DFT results

Q: What does r²SCAN+rVV10 give for the reaction Et2S → C4H9S* + H* (by C-H scission; Et2S = diethyl sulfide) on clean (110) facet of Mo (surface cell area 1.12 nm²)?
A: The Bader charge of the reacting Mo atom at the transition state is 0.22 e, the Bader charge of the reacting C atom at the transition state is -0.26 e and the Bader charge of the reacting H atom at the transition state is -0.12 e.